Calculated properties

compound  symmetry  case  theory  result
TiCoP(010) surface  Pnma, orthorhombic  d_slab = 3.5 Å  PBEsol+DMFT  largest lasting moment of a d shell in the paramagnet 0.196 μB; largest instantaneous moment of a d shell 1.603 μB; mass enhancement of the quasiparticles 1.295
Mn2NiO8  P-3  sheet, 3 layers  PBEsol+DMFT  largest lasting moment of a d shell in the paramagnet 1.549 μB; largest instantaneous moment of a d shell 1.767 μB